Simulation summary

Within PBEsol, trigonal FeHgSb2 in P-3m1, no. 164 is found to have a theoretical density of 9.640 g/cm^3, a nearest-neighbor distance averaged over all atoms of 2.667 Å, a cell parameter a of 4.260 Å, a c of 5.478 Å and a mean Hg–neighbor distance (8 nearest neighbors) of 2.959 Å.

Within PBEsol, rhombohedral ZrTaCN in R3m, no. 160 is found to have a theoretical density of 10.81 g/cm^3, a nearest-neighbor distance averaged over all atoms of 2.223 Å, a cell parameter a of 3.182 Å, a c of 15.68 Å and a mean Ta–neighbor distance (6 nearest neighbors) of 2.216 Å.

Within PBE, rhombohedral RuPd in R-3m, no. 166 (1 + 1 superlattice) is found to have a theoretical density of 11.93 g/cm^3, a nearest-neighbor distance averaged over all atoms of 2.722 Å, a cell parameter a of 2.722 Å, a c of 13.50 Å, a mean Pd–neighbor distance (12 nearest neighbors) of 2.734 Å and a mean Ru–neighbor distance (12 nearest neighbors) of 2.734 Å.

Within PBE, trigonal AlGaSb2 in P3m1, no. 156 is found to have a theoretical density of 4.690 g/cm^3, a nearest-neighbor distance averaged over all atoms of 2.691 Å, a cell parameter a of 4.389 Å, a c of 7.222 Å and a mean Al–neighbor distance (4 nearest neighbors) of 2.695 Å.

monoclinic Ga2Al2AsP2Sb in Pm, no. 6 was studied in PBEsol, where its theoretical density equals 4.090 g/cm^3, its nearest-neighbor distance averaged over all atoms equals 2.411 Å, its cell parameter a equals 6.956 Å, its unit cell dimension b equals 4.013 Å, its c equals 6.969 Å and its β (conventional cell) equals 109.4 °.

Within PBEsol, trigonal RuRhNi2 in P3m1, no. 156 is found to have a theoretical density of 11.03 g/cm^3, a nearest-neighbor distance averaged over all atoms of 2.488 Å, a cell parameter a of 2.626 Å, a c of 8.106 Å and a mean Ni–neighbor distance (12 nearest neighbors) of 2.557 Å.

Within PBE, TiNbCuRuAl4 in P-4m2 (2 + 2 superlattice) is found to have a theoretical density of 5.645 g/cm^3, a nearest-neighbor distance averaged over all atoms of 2.729 Å, a cell parameter a of 3.884 Å, a c of 16.11 Å, a mean Ru–neighbor distance (12 nearest neighbors) of 2.761 Å and a mean Cu–neighbor distance (12 nearest neighbors) of 2.803 Å.

rhombohedral MgSeO in R3m, no. 160 was studied in PBEsol, where its theoretical density equals 4.080 g/cm^3, its nearest-neighbor distance averaged over all atoms equals 2.120 Å, its cell parameter a equals 3.209 Å, its c equals 16.33 Å and its ⟨d_NN⟩ for Se equals 2.569 Å.

Within PBEsol, Ni4SbPAs2 in Pmm2 (2 + 2 superlattice) is found to have a theoretical density of 7.855 g/cm^3, a nearest-neighbor distance averaged over all atoms of 2.380 Å, a cell parameter a of 3.612 Å, a unit cell dimension b of 4.982 Å, a c of 12.63 Å and a mean P–neighbor distance (6 nearest neighbors) of 2.348 Å.

Within r2SCAN, LiBiTiSnO6 in R3 (2 + 2 superlattice) is found to have a theoretical density of 6.647 g/cm^3, a nearest-neighbor distance averaged over all atoms of 2.019 Å, a cell parameter a of 5.471 Å, a c of 27.67 Å, a mean Ti–neighbor distance (3 nearest neighbors) of 1.894 Å and a mean Sn–neighbor distance (3 nearest neighbors) of 2.017 Å.

Within PBE, hexagonal Mn3Cu3Sn2 in P-6m2, no. 187 (1 + 1 superlattice) is found to have a theoretical density of 8.391 g/cm^3, a nearest-neighbor distance averaged over all atoms of 2.639 Å, a cell parameter a of 5.499 Å, a c of 4.480 Å, a mean Mn–neighbor distance (12 nearest neighbors) of 2.737 Å and a mean Cu–neighbor distance (12 nearest neighbors) of 2.744 Å.

Within PBEsol, tetragonal NbSF2 in P4/mmm, no. 123 is found to have a theoretical density of 3.520 g/cm^3, a nearest-neighbor distance averaged over all atoms of 2.105 Å, a cell parameter a of 4.052 Å, a c of 4.682 Å and a mean Nb–neighbor distance (4 nearest neighbors) of 2.026 Å.